Simulation summary

trigonal Ge$_{11}$Si [#156]; LDA; heat of formation 0.0 eV/atom
monoclinic NaScBi$_2$Sb$_2$ [#6]; PET-OMat-S (machine-learned potential); heat of formation -0.3 eV/atom
Ni3Ag2Cu3Al4 [P3m1]; PBEsol; heat of formation -0.2 eV/atom
tetragonal GaAl$_2$PAs$_2$ [#119]; PBE+D3(BJ); heat of formation -0.4 eV/atom